Simulation summary

| crystal | space group | method | onset of direct absorption at 1 per μm [eV] | calculated onset above band gap [eV] | onset of direct absorption at 10 per μm [eV] | direct absorption at 589 nm [per μm] | efficiency of an ideal solar cell 0.5 μm thick by direct absorption [%] |
|---|---|---|---|---|---|---|---|
| MgMoO4 | C2/c | r2SCAN+rVV10 shifted to the HSE06 gap | 4.62 | 0.20 | 4.97 | 0.00 | 0.0 |
| K2ReO3 | P63/mcm | r2SCAN shifted to the HSE06 gap | 3.39 | 0.07 | 3.40 | 0.00 | 1.7 |